DFT results

Calculations on Ga3Ge in P4/mmm, No. 123 with r²SCAN yield an unscreened Drude plasma energy of 12.27 eV, a minimum Drude plasma frequency over polarization directions of 11.37 eV, a lowest volume plasmon energy E_p of 14.68 eV, a Q_LSP (−ε′/ε″) at 633 nm of 2.6, a total solar absorptance of an opaque surface of 8 % and a luminous transmittance of a 10 nm thick film of 9 %.
With r²SCAN, we obtain for U2SeS in R-3m, No. 166 an unscreened Drude plasma energy of 1.48 eV, a lowest volume plasmon energy E_p of 13.20 eV, a Q_LSP (−ε′/ε″) at 633 nm of 0.25, a total solar absorptance of an opaque surface of 47 %, a luminous transmittance of a 10 nm thick film of 40 % and a ⟨ε_2^inter⟩ (800–2500 nm) of 39.
Calculations on Ga7Cu2Ca3 in R-3m, No. 166 with r²SCAN yield an unscreened Drude plasma energy of 5.52 eV, a minimum Drude plasma frequency over polarization directions of 4.33 eV, a lowest volume plasmon energy E_p of 13.26 eV, a Q_LSP (−ε′/ε″) at 633 nm of 0.57, a total solar absorptance of an opaque surface of 31 % and a luminous transmittance of a 10 nm thick film of 24 %.
Calculations on In4Zn3AgLa2 in P-4m2, No. 115 with r²SCAN yield an unscreened Drude plasma energy of 4.48 eV, a minimum Drude plasma frequency over polarization directions of 4.06 eV, a lowest volume plasmon energy E_p of 11.75 eV, a Q_LSP (−ε′/ε″) at 633 nm of 0.17, a total solar absorptance of an opaque surface of 40 % and a luminous transmittance of a 10 nm thick film of 23 %.
Calculations on Zr12In3Al in P4/mmm with r²SCAN yield an unscreened Drude plasma energy of 3.38 eV, a minimum Drude plasma frequency over polarization directions of 3.24 eV, a lowest volume plasmon energy E_p of 15.83 eV, a Q_LSP (−ε′/ε″) at 633 nm of 0.02, a total solar absorptance of an opaque surface of 38 % and a luminous transmittance of a 10 nm thick film of 20 %.
Calculations on SnNbTiC in P-3m1, No. 164 with r²SCAN yield an unscreened Drude plasma energy of 4.65 eV, a minimum Drude plasma frequency over polarization directions of 2.42 eV, a lowest volume plasmon energy E_p of 16.95 eV, a total solar absorptance of an opaque surface of 44 %, a luminous transmittance of a 10 nm thick film of 30 % and a width of the hyperbolic region of 0.00 eV.
Calculations on BaNiSi in Pnma with r²SCAN yield an unscreened Drude plasma energy of 1.85 eV, a minimum Drude plasma frequency over polarization directions of 1.40 eV, a lowest volume plasmon energy E_p of 10.55 eV, a total solar absorptance of an opaque surface of 52 %, a luminous transmittance of a 10 nm thick film of 44 % and a width of the hyperbolic region of 0.00 eV.
With r²SCAN, we obtain for Al2Ag3Ca in P6/mmm, No. 191 an unscreened Drude plasma energy of 5.64 eV, a minimum Drude plasma frequency over polarization directions of 4.98 eV, a lowest volume plasmon energy E_p of 9.20 eV, a Q_LSP (−ε′/ε″) at 633 nm of 0.43, a total solar absorptance of an opaque surface of 31 % and a luminous transmittance of a 10 nm thick film of 31 %.
With r²SCAN, we obtain for In3Zn4AgLa2 in P-4m2, No. 115 an unscreened Drude plasma energy of 4.43 eV, a minimum Drude plasma frequency over polarization directions of 4.11 eV, a lowest volume plasmon energy E_p of 11.89 eV, a Q_LSP (−ε′/ε″) at 633 nm of 0.12, a total solar absorptance of an opaque surface of 41 % and a luminous transmittance of a 10 nm thick film of 25 %.
With r²SCAN, we obtain for LaNiIrSnP in P4/nmm an unscreened Drude plasma energy of 3.24 eV, a minimum Drude plasma frequency over polarization directions of 2.41 eV, a lowest volume plasmon energy E_p of 16.13 eV, a total solar absorptance of an opaque surface of 48 %, a luminous transmittance of a 10 nm thick film of 30 % and a width of the hyperbolic region of 0.00 eV.
Calculations on MoV5Ge2 in P-4m2, No. 115 with r²SCAN yield an unscreened Drude plasma energy of 2.86 eV, a minimum Drude plasma frequency over polarization directions of 2.54 eV, a lowest volume plasmon energy E_p of 21.72 eV, a total solar absorptance of an opaque surface of 38 %, a luminous transmittance of a 10 nm thick film of 13 % and a width of the hyperbolic region of 0.00 eV.
With r²SCAN, we obtain for Al2CoMgLa in P4/mmm, No. 123 an unscreened Drude plasma energy of 2.18 eV, a minimum Drude plasma frequency over polarization directions of 1.61 eV, a lowest volume plasmon energy E_p of 13.38 eV, a total solar absorptance of an opaque surface of 51 %, a luminous transmittance of a 10 nm thick film of 22 % and a width of the hyperbolic region of 0.00 eV.
Calculations on SnInSc2 in P4/mmm, No. 123 with r²SCAN yield an unscreened Drude plasma energy of 4.40 eV, a minimum Drude plasma frequency over polarization directions of 3.78 eV, a lowest volume plasmon energy E_p of 13.64 eV, a total solar absorptance of an opaque surface of 46 %, a luminous transmittance of a 10 nm thick film of 25 % and a width of the hyperbolic region of 0.00 eV.
Calculations on Nb2NiCu in P4/mmm with r²SCAN yield an unscreened Drude plasma energy of 6.68 eV, a minimum Drude plasma frequency over polarization directions of 5.43 eV, a lowest volume plasmon energy E_p of 15.89 eV, a Q_LSP (−ε′/ε″) at 633 nm of 0.72, a total solar absorptance of an opaque surface of 33 % and a luminous transmittance of a 10 nm thick film of 30 %.
Calculations on Sc6SiAs2S3 in C2/m, No. 12 with r²SCAN yield an unscreened Drude plasma energy of 4.26 eV, a minimum Drude plasma frequency over polarization directions of 4.20 eV, a lowest volume plasmon energy E_p of 18.11 eV, a total solar absorptance of an opaque surface of 59 %, a luminous transmittance of a 10 nm thick film of 41 % and a width of the hyperbolic region of 0.00 eV.
Calculations on MoNb2Zr in Immm, No. 71 with r²SCAN yield an unscreened Drude plasma energy of 6.12 eV, a minimum Drude plasma frequency over polarization directions of 5.60 eV, a lowest volume plasmon energy E_p of 10.68 eV, a Q_LSP (−ε′/ε″) at 633 nm of 0.15, a total solar absorptance of an opaque surface of 35 % and a luminous transmittance of a 10 nm thick film of 19 %.
Calculations on Ca2Pt4Sn3 in Cmce with r²SCAN yield an unscreened Drude plasma energy of 4.09 eV, a minimum Drude plasma frequency over polarization directions of 3.77 eV, a lowest volume plasmon energy E_p of 13.43 eV, a Q_LSP (−ε′/ε″) at 633 nm of 0.59, a total solar absorptance of an opaque surface of 37 % and a luminous transmittance of a 10 nm thick film of 38 %.
Calculations on Al3AgSc3Si2 in P-62m, No. 189 with r²SCAN yield an unscreened Drude plasma energy of 3.31 eV, a minimum Drude plasma frequency over polarization directions of 2.25 eV, a lowest volume plasmon energy E_p of 15.36 eV, a total solar absorptance of an opaque surface of 45 %, a luminous transmittance of a 10 nm thick film of 20 % and a width of the hyperbolic region of 0.00 eV.
With r²SCAN, we obtain for CeNi3 in P63/mmc an unscreened Drude plasma energy of 1.85 eV, a minimum Drude plasma frequency over polarization directions of 1.63 eV, a lowest volume plasmon energy E_p of 10.11 eV, a Q_LSP (−ε′/ε″) at 633 nm of 0.14, a total solar absorptance of an opaque surface of 36 % and a luminous transmittance of a 10 nm thick film of 16 %.
With r²SCAN, we obtain for Ga3CuSr4 in Pmm2, No. 25 an unscreened Drude plasma energy of 2.77 eV, a minimum Drude plasma frequency over polarization directions of 1.58 eV, a lowest volume plasmon energy E_p of 10.50 eV, a Q_LSP (−ε′/ε″) at 633 nm of 0.37, a total solar absorptance of an opaque surface of 46 % and a luminous transmittance of a 10 nm thick film of 44 %.
With r²SCAN, we obtain for Ag3PtMg4 in P4/mmm, No. 123 an unscreened Drude plasma energy of 7.62 eV, a minimum Drude plasma frequency over polarization directions of 7.46 eV, a lowest volume plasmon energy E_p of 7.80 eV, a Q_LSP (−ε′/ε″) at 633 nm of 1.5, a total solar absorptance of an opaque surface of 18 % and a luminous transmittance of a 10 nm thick film of 33 %.
With r²SCAN, we obtain for Zn2AuCa2 in C2/m, No. 12 an unscreened Drude plasma energy of 3.81 eV, a minimum Drude plasma frequency over polarization directions of 2.76 eV, a lowest volume plasmon energy E_p of 11.13 eV, a Q_LSP (−ε′/ε″) at 633 nm of 0.92, a total solar absorptance of an opaque surface of 30 % and a luminous transmittance of a 10 nm thick film of 38 %.
Calculations on LaI2 in I4/mmm with r²SCAN+rVV10 yield an unscreened Drude plasma energy of 2.46 eV, a minimum Drude plasma frequency over polarization directions of 0.65 eV, a lowest volume plasmon energy E_p of 15.71 eV, an onset of interband transitions of 0.52 eV, a total solar absorptance of an opaque surface of 76 % and a luminous transmittance of a 10 nm thick film of 83 %.
With r²SCAN+rVV10, we obtain for Ta2ScS6 in C2/m, No. 12 an unscreened Drude plasma energy of 2.70 eV, a minimum Drude plasma frequency over polarization directions of 0.88 eV, a lowest volume plasmon energy E_p of 20.75 eV, a total solar absorptance of an opaque surface of 66 %, a luminous transmittance of a 10 nm thick film of 39 % and a width of the hyperbolic region of 0.60 eV.
Calculations on La3IrIn3Sn2 in P-62m with r²SCAN yield an unscreened Drude plasma energy of 2.49 eV, a minimum Drude plasma frequency over polarization directions of 2.26 eV, a lowest volume plasmon energy E_p of 12.68 eV, a total solar absorptance of an opaque surface of 48 %, a luminous transmittance of a 10 nm thick film of 22 % and a width of the hyperbolic region of 0.00 eV.
With r²SCAN, we obtain for AlPd5Se in P4/mmm, No. 123 an unscreened Drude plasma energy of 3.28 eV, a minimum Drude plasma frequency over polarization directions of 3.23 eV, a lowest volume plasmon energy E_p of 15.06 eV, a Q_LSP (−ε′/ε″) at 633 nm of 0.52, a total solar absorptance of an opaque surface of 38 % and a luminous transmittance of a 10 nm thick film of 24 %.
Calculations on RhCuB in Fdd2 with r²SCAN yield an unscreened Drude plasma energy of 3.11 eV, a minimum Drude plasma frequency over polarization directions of 2.62 eV, a lowest volume plasmon energy E_p of 15.92 eV, a total solar absorptance of an opaque surface of 46 %, a luminous transmittance of a 10 nm thick film of 24 % and a width of the hyperbolic region of 0.00 eV.
With r²SCAN, we obtain for Al2ZnRh4Ni in P4/mmm, No. 123 an unscreened Drude plasma energy of 4.46 eV, a minimum Drude plasma frequency over polarization directions of 4.41 eV, a lowest volume plasmon energy E_p of 19.80 eV, a Q_LSP (−ε′/ε″) at 633 nm of 0.09, a total solar absorptance of an opaque surface of 41 % and a luminous transmittance of a 10 nm thick film of 20 %.
With r²SCAN, we obtain for PtSc2P in Amm2, No. 38 an unscreened Drude plasma energy of 3.44 eV, a minimum Drude plasma frequency over polarization directions of 2.55 eV, a lowest volume plasmon energy E_p of 15.33 eV, a total solar absorptance of an opaque surface of 52 %, a luminous transmittance of a 10 nm thick film of 23 % and a width of the hyperbolic region of 0.26 eV.
Calculations on BaMgIn2Ga2 in P-3m1 with r²SCAN yield an unscreened Drude plasma energy of 5.65 eV, a minimum Drude plasma frequency over polarization directions of 3.50 eV, a lowest volume plasmon energy E_p of 11.01 eV, a Q_LSP (−ε′/ε″) at 633 nm of 0.56, a total solar absorptance of an opaque surface of 33 % and a luminous transmittance of a 10 nm thick film of 22 %.
With r²SCAN, we obtain for Ni2Sc3Ge3 in Cmcm, No. 63 an unscreened Drude plasma energy of 2.63 eV, a minimum Drude plasma frequency over polarization directions of 2.07 eV, a lowest volume plasmon energy E_p of 16.54 eV, a total solar absorptance of an opaque surface of 49 %, a luminous transmittance of a 10 nm thick film of 27 % and a width of the hyperbolic region of 0.00 eV.
Calculations on In6AgCa in Cmmm, No. 65 with r²SCAN yield an unscreened Drude plasma energy of 6.28 eV, a minimum Drude plasma frequency over polarization directions of 6.10 eV, a lowest volume plasmon energy E_p of 10.93 eV, a Q_LSP (−ε′/ε″) at 633 nm of 1.7, a total solar absorptance of an opaque surface of 16 % and a luminous transmittance of a 10 nm thick film of 18 %.